DFT results

AsHgI3Zn2 (#6), (010) biaxial strain, ε = +1.6%
functional: OFR2
calculated minimum direct energy gap: 0.890 eV

GeMg2O4Zn (#25), at the lattice parameters of Mg2SnZnO4
functional: HSE06
calculated minimum direct energy gap: 3.159 eV

Br6F3Lu2Y (#12)
functional: HSE06+D3(BJ)
calculated minimum direct energy gap: 4.989 eV

Ag3NbS3Se (#160)
functional: HSE06
calculated minimum direct energy gap: 2.907 eV
orientationally averaged effective hole mass (harmonic average): 0.739 m₀